Calculated properties

At the HSE06 level, Ir2Rh4Al3Ga3 in Pmmm (+2.4% uniaxial strain along [100], other dimensions held) shows an energy relative to the unstrained cell of 8.361 meV/atom and a uniaxial stress, positive in tension of 7.432 GPa.
According to MACE-MPA-0 (machine-learned potential), A15 IrNb₃ (ε_biax = -1.2% in the (111) plane) has an energy relative to the unstrained cell of 4.698 meV/atom and a mean in-plane stress, positive in tension of -3.604 GPa.
At the PBEsol level, Pb₄SSe₂Te in C2/m (ε_biax = -1.5% in the (001) plane) shows an energy relative to the unstrained cell of 4.104 meV/atom and a mean in-plane stress, positive in tension of -1.512 GPa.
At the SevenNet-0 (machine-learned potential) level, WLaO₄ in C2/c (ε_biax = +1% in the (010) plane) shows an energy relative to the unstrained cell of 1.759 meV/atom and a mean in-plane stress, positive in tension of 1.958 GPa.
According to PET-MAD-S 1.6 (machine-learned potential), Sc3In2N5 in Immm (-1.5% biaxial strain in the (100) plane) has an energy relative to the unstrained cell of 7.370 meV/atom and a mean in-plane stress, positive in tension of -6.822 GPa.
According to PET-MAD-S 1.6 (machine-learned potential), AlGa₃In₂As₆ in C222 (ε_biax = +1.5% in the (001) plane) has an energy relative to the unstrained cell of 3.057 meV/atom and a mean in-plane stress, positive in tension of 1.312 GPa.
According to PET-OMat-S+D3(BJ) (machine-learned potential), Al₂In₃PSb₄ in Cm ([010], [001] shear strain component = +3%) has an energy relative to the unstrained cell of 1.945 meV/atom and a shear stress of 0.678 GPa.
At the vdW-DF3-opt1 level, Mg6SnSiNF in F-43m (-0.8% uniaxial strain along [111]) shows an energy relative to the unstrained cell of 0.357 meV/atom and a uniaxial stress, positive in tension of -0.833 GPa.
According to PET-OMat-S (machine-learned potential), RuCo3Ni3 in R3m (+2.25% biaxial strain in the (0001) plane) has an energy relative to the unstrained cell of 14.91 meV/atom and a mean in-plane stress, positive in tension of 8.915 GPa.
According to PET-OMat-S (machine-learned potential), Al₂NiRu₂ in I4mm (+1.2% [001] uniaxial strain) has an energy relative to the unstrained cell of 0.682 meV/atom and a uniaxial stress, positive in tension of 1.440 GPa.
According to Tersoff (force field), hexagonal-diamond Ge in P63/mmc (+3% shear strain between [0001] and [1-100]) has an energy relative to the unstrained cell of 3.395 meV/atom and a shear stress of 1.596 GPa.
According to EAM (force field), Cu2Al5 in R-3m (+1.6% biaxial strain in the (0001) plane) has an energy relative to the unstrained cell of 3.682 meV/atom and a mean in-plane stress, positive in tension of 2.341 GPa.
At the SevenNet-l3i5 (machine-learned potential) level, SnSbSe₂ in P2₁/m (ε_biax = -1% in the (001) plane) shows an energy relative to the unstrained cell of 0.460 meV/atom and a mean in-plane stress, positive in tension of -0.268 GPa.
According to PET-OMAD-S+D3(BJ) (machine-learned potential), ZrHfMg₂N₄ in P2/m (ε_biax = +2% in the (001) plane) has an energy relative to the unstrained cell of 11.82 meV/atom and a mean in-plane stress, positive in tension of 8.463 GPa.
At the PBEsol level, In4GaP3As2 in Imm2 (+2% biaxial strain in the (001) plane) shows an energy relative to the unstrained cell of 5.287 meV/atom and a mean in-plane stress, positive in tension of 1.661 GPa.
At the MACE-MPA-0 (machine-learned potential) level, Ni₄PdIrGe₄Si₂ in I4mm (ε_biax = +2.4% in the (100) plane) shows an energy relative to the unstrained cell of 8.147 meV/atom and a mean in-plane stress, positive in tension of 3.794 GPa.